Computed values

* BiAuNaCs (Ama2, no. 40): PET-OMAD-S (machine-learned potential) enthalpy of formation -0.33 eV/atom
* Rh2MnAl (P4/mmm): MACE-MPA-0 (machine-learned potential) enthalpy of formation -0.70 eV/atom